DFT results

Formula; Space group; System; Method; Remark; Result
MgTe; F-43m; I on Te's site; r2SCAN+rVV10 with HSE06 band edges; -; luminescence band width at room temperature for capture of a hole by the defect with charge 0 0.48 eV
CaV2O4; #20; (001) facet, CaO termination above O, from the bulk band edges; r2SCAN+U; -; electron affinity 1.31 eV
SrCuSeF; #129; copper-site chromium (Cr_Cu); r2SCAN with HSE06 band edges; -; "(0/+1) thermodynamic transition level above the valence band edge 0.81 eV; (0/+1) thermodynamic transition level below the conduction band edge 1.67 eV"
CaMg2Ag2Sn2; #166; (10-11) facet, half a plane of Sn termination above Mg and, on the other side, half a plane of Sn termination above Ag; r2SCAN; -; "γ_avg 0.83 J/m2; mean surface stress (fxx + fyy)/2 (tension positive) 0.6 N/m"
AgCu2PSe4; I-42m; self-trapped electron; r2SCAN; no self-trapped carrier was found; self-trapping energy EST 0.00 eV
ordered Cd0.125Zn0.875Se; #216; cadmium vacancy (V_Cd); r2SCAN with HSE06 band edges; further charges may be stable; "ZPL energy for electron capture by the -1 charge state 1.24 eV; E_rel (e⁻ capture at q = -1) 0.36 eV; average vibrational quantum for electron capture by a centre of charge -1 18 meV; S (Huang–Rhys, lower bound) for e⁻ capture at q = -1 19.4; classical ΔEb for nonradiative electron capture at charge -1 0.54 eV; peak emission energy Eem for electron capture at charge -1 (if radiative) 0.88 eV"
Sr2Ca3Sb4; P21/c; (010) surface, ending in Sr over Ca; r2SCAN+rVV10; -; surface energy per unit area 0.71 J/m2
BeSiAsP; I212121; Be on Si's site, in the growth that favours it most; r2SCAN with HSE06 band edges; further charges may be stable; defect formation energy E^f for a mid-gap Fermi level 0.89 eV
Ga5As3S3; Pmm2; Si on Ga's site, site 2g at 0 0.35 0.03; r2SCAN with HSE06 band edges; -; "number of unpaired electrons per defect of charge +1 0.00; number of unpaired electrons per defect of charge 0 1; number of unpaired electrons per defect of charge -1 0.00"
Y5Rh4Ir; P4/mmm; (001) surface, ending in half a plane of Rh over Y, Rh, Y, Rh, Y and Rh and, on the other side, ending in half a plane of Rh over Y and Ir; r2SCAN; -; "γ_avg 1.64 J/m2; mean surface stress (fxx + fyy)/2 (tension positive) -0.7 N/m"
rock-salt SrO; Fm-3m; O vacancy; r2SCAN with HSE06 band edges; further charges may be stable; "ZPL energy for electron capture by the +2 charge state 2.60 eV; E_rel (e⁻ capture at q = +2) 0.80 eV; average vibrational quantum for electron capture by a centre of charge +2 43 meV; S (Huang–Rhys, lower bound) for e⁻ capture at q = +2 18.5; classical ΔEb for nonradiative electron capture at charge +2 1.00 eV; peak emission energy Eem for electron capture at charge +2 (if radiative) 1.79 eV"
Pd8In2Se; #123; (101) facet, half a plane of Pd termination above Pd and Pd; r2SCAN; -; surface energy per unit area 1.32 J/m2
Tb3ONSe2; #12; nitrogen-site carbon (C_N), in the growth regime where the defect forms most readily; r2SCAN with HSE06 band edges; -; defect formation energy E^f for a mid-gap Fermi level 1.91 eV
YCuOSe; #129; copper vacancy (V_Cu); HSE06; -; "(−1/0) thermodynamic transition level above the valence band edge 0.04 eV; (−1/0) thermodynamic transition level below the conduction band edge 2.39 eV"
orthorhombic perovskite BiInO3; #33; -; r2SCAN; -; theoretical smallest same-k valence-to-conduction gap with SOC 3.14 eV
MgMo3S4; P-1; Mo vacancy, site 2i at 0.46 0.1 0.77; r2SCAN with HSE06 band edges; further charges may be stable; "ZPL energy for electron capture by the 0 charge state 1.06 eV; E_rel (e⁻ capture at q = 0) 0.13 eV; average vibrational quantum for electron capture by a centre of charge 0 27 meV; S (Huang–Rhys, lower bound) for e⁻ capture at q = 0 4.8; classical ΔEb for nonradiative electron capture at charge 0 1.70 eV; peak emission energy Eem for electron capture at charge 0 (if radiative) 0.93 eV"
Li2MgBr4; Cmmm; self-trapped hole; r2SCAN; -; "self-trapping energy EST 0.73 eV; energy level above the valence band maximum 2.17 eV; structural distortion energy ΔE_dist 1.44 eV"
NaSrBO3; #14; (001) facet, Na termination above O; r2SCAN; -; tensile surface stress τ averaged over in-plane directions -0.3 N/m
CuB2S4O16; #2; (-111) facet, 2 O termination above B; r2SCAN; -; surface energy per unit area 0.32 J/m2
α-quartz SiO2; P3221; Mg on Si's site next to interstitial K; HSE06; "the host may rearrange around Mg_Si–K_i(+1); Mg_Si–K_i(+1) may not be converged; the host may rearrange around Mg_Si(0)"; binding energy (positive = bound) for Mg_Si^0 + K_i^+1 ⇌ (Mg_Si-K_i)^+1 1.91 eV
Ba2CaAl2As4; C2/m; Pm on Ca's site; r2SCAN+rVV10 with HSE06 band edges; 4f levels left out; "(0/+1) thermodynamic transition level above the valence band edge 0.82 eV; (0/+1) thermodynamic transition level below the conduction band edge 0.02 eV"
InAlS3; Cmc21; (010) surface, ending in S over S and Al, from the bulk band edges; r2SCAN+rVV10; -; E_vac − E_VBM 7.09 eV
BiICl4; #15; -; r2SCAN+rVV10; -; "exfoliation energy normalised by in-plane area 8.7 meV/Å^2; exfoliation energy 29 meV/atom; exfoliation energy relative to a lower-energy bulk stacking 10.9 meV/Å^2"
SiSeS; #14; (100) facet, Se termination above S, from the bulk band edges; r2SCAN+rVV10; -; electron affinity 3.33 eV